Simulation summary

* MnTiVSe2S2 in No. 8: hybrid DFT (HSE06) calculated band gap 1.0 eV